Relaxed structures from a DFT study of a free-standing (110) film of 4 cation layers cut from rutile (P42/mnm) SnO2; 2×1 cell, with 1 × (3 O replaced by 2 N) on each face per 43 Å² cell

They can include metastable forms, forms that only their symmetry keeps from distorting, and reference structures, such as a clean host or a free molecule. Many lattices were held, and may come from another functional. Learned potentials proposed many of the starting structures, and made any amorphous part.

A film (4 N, 26 O and 16 Sn atoms), relaxed in r2SCAN+rVV10:
46
Lattice="6.4011 0 0 0 6.7145 0 0 0 26.7" pbc="T T F"
O 3.196 3.349 6.976
N 4.834 1.212 7.942
N 1.559 5.487 7.946
O 1.555 1.408 8.179
O 4.837 5.291 8.182
Sn 4.677 3.24 8.295
Sn 1.716 3.459 8.296
Sn 3.196 6.708 8.265
Sn 6.397 6.707 8.361
O 6.397 3.349 9.472
O 3.197 3.348 9.694
O 3.197 6.711 10.35
O 6.397 6.711 10.403
Sn 6.397 3.352 11.606
O 1.586 4.656 11.648
O 4.808 2.049 11.653
O 1.585 2.05 11.669
Sn 3.197 3.352 11.703
O 4.808 4.654 11.664
Sn 1.606 6.712 11.68
Sn 4.787 6.707 11.68
O 3.197 6.709 12.996
O 6.397 6.708 12.977
O 3.197 3.358 13.723
O 6.397 3.357 13.704
O 1.608 1.301 15.032
O 4.786 1.302 15.047
Sn 1.586 3.354 15.021
Sn 4.807 3.358 15.02
O 4.786 5.411 15.036
Sn 6.397 6.713 14.997
O 1.607 5.41 15.052
Sn 3.197 6.713 15.094
O 3.197 3.355 16.297
O 6.397 3.356 16.35
O 6.397 0.004 17.006
O 3.197 0.003 17.228
Sn 3.196 3.36 18.339
Sn 4.916 0.113 18.405
Sn 6.397 3.36 18.434
Sn 1.477 6.608 18.404
O 1.637 1.945 18.52
O 4.756 4.776 18.519
N 4.759 2.14 18.758
N 1.633 4.58 18.754
O 6.397 0.004 19.724

A film (4 N, 26 O and 16 Sn atoms), relaxed in r2SCAN+rVV10:
46
Lattice="6.4011 0 0 0 6.7145 0 0 0 26.7" pbc="T T F"
O 3.196 3.349 7.018
N 4.834 1.212 7.988
N 1.559 5.487 7.993
O 1.555 1.408 8.219
O 4.837 5.291 8.224
Sn 4.676 3.239 8.337
Sn 1.716 3.459 8.338
Sn 3.196 6.708 8.309
Sn 6.397 6.707 8.412
O 6.397 3.348 9.514
O 3.196 3.346 9.737
O 3.197 6.714 10.395
O 6.397 6.714 10.45
Sn 6.397 3.355 11.643
O 1.585 2.053 11.718
O 4.808 2.053 11.702
Sn 3.197 3.354 11.746
O 1.587 4.655 11.691
O 4.807 4.655 11.707
Sn 1.613 6.713 11.729
Sn 4.781 6.71 11.73
O 6.398 6.705 13.005
O 3.197 6.709 13.057
O 6.397 3.367 13.745
O 3.197 3.365 13.771
Sn 6.397 0.004 15.011
O 4.801 1.317 15.046
Sn 1.583 3.362 15.048
Sn 4.81 3.36 15.048
O 1.593 1.317 15.06
O 1.595 5.407 15.072
O 4.8 5.405 15.078
Sn 3.199 0.008 15.193
O 3.195 3.356 16.355
O 6.399 3.351 16.417
O 0.002 0.019 17.025
N 3.221 0.03 17.299
Sn 1.53 0.062 18.348
Sn 3.231 3.442 18.364
Sn 4.92 6.669 18.422
Sn 6.367 3.413 18.473
O 4.775 2.034 18.658
O 1.633 2.176 18.691
O 1.601 4.686 18.656
N 4.783 4.648 18.909
O 0.094 0.127 19.682
